With PBEsol on r2SCAN geometries, we obtain for an Sb atom dissolved interstitially in amorphous Si2N2O (charge state -1, E_F at midgap, averaged over the lowest-energy site of each cell) (remark: not checked against measurements; a learned potential made the glass; the guest binds to a flaw of the glass in some cells; the glass settled further in some cells) an incorporation energy with respect to bulk Sb of 2.78 eV and a solution energy (atomic Sb reference) of -0.32 eV.

With transition-state theory on r2SCAN+rVV10, we obtain for the reaction [C4H7O]* + HfCp(NMe2)3 → NMe2* + [C4H7O]Hf(C5H5)(NMe2)2* (HfCp(NMe2)3 = (cyclopentadienyl)tris(dimethylamido)hafnium) at a full inhibitor layer of butanal (bound by butanal → C4H7O* + ½ H2; 3.8 per nm²) on bare Ru(0001) slab (1.57 nm² slab cell, gas phase at 10 Pa) (remark: not checked against measurements; a product has no bond to the surface, and might desorb; an unconfirmed saddle; with estimated vibrations) a log10 of the site-normalized net reaction rate in s⁻¹ at 150 °C, with competing channels neglected of -27.1, a log10 of the site-normalized net reaction rate in s⁻¹ at 250 °C, with competing channels neglected of -23.3 and a log10 of the site-normalized net reaction rate in s⁻¹ at 350 °C, with competing channels neglected of -20.6.